Task: estimate the DFT-r2SCAN result for zircon-type VYbO4.
Answer: m_spin(Yb) 0.96 μB